First-principles data

* O vacancy with 2 N in place of 2 O beside it near the interface of orthorhombic Hf0.5Zr0.5O2(100) on amorphous Al2O3, distance from interface 1 into the amorphous Al<sub>2</sub>O<sub>3</sub>: 0.0 Å: HISS (remark: one site in one model; the defect moves or rebonds away from this site; includes a wider rearrangement of the stack; the same calculation in HSE06 missed its lab check) (0/-1) charge transition level above the VBM of orthorhombic Hf<sub>0.5</sub>Zr<sub>0.5</sub>O<sub>2</sub> 5.54 eV
* O vacancy plus S close to the interface between orthorhombic-phase Hf<sub>0.5</sub>Zr<sub>0.5</sub>O<sub>2</sub>(100) and amorphous SiO<sub>2</sub>, 0.3 Å from interface 1, on the orthorhombic Hf<sub>0.5</sub>Zr<sub>0.5</sub>O<sub>2</sub> side: HISS (remark: one site in one model; a metastable level in HSE06; the same calculation in HSE06 missed its lab check) (+2/+1) charge transition level above the VBM of orthorhombic Hf<sub>0.5</sub>Zr<sub>0.5</sub>O<sub>2</sub> 3.55 eV, (+1/0) charge transition level above the VBM of orthorhombic Hf<sub>0.5</sub>Zr<sub>0.5</sub>O<sub>2</sub> 2.81 eV